Simulation summary

According to PBEsol on r2SCAN+rVV10 geometries, a freestanding HfO$_2$ membrane with (010) faces and 6 cation layers, derived from the polar oIII polymorph (Pca2_1) (polar axis c, 2×1 cell, bare, doped with 2 Y for Hf and 1 O vacancy per 53 Å² cell, dopants in the second cation layer at the face with the higher vacuum level before doping) (remark: not checked against measurements) has a doping reaction energy (reactant: bixbyite Y$_2$O$_3$, by-product: monoclinic HfO$_2$) of -0.219 eV per Y and a vacuum-level step of the doped film minus that of the undoped film (each as the originally higher-level face minus the other) of -0.44 eV.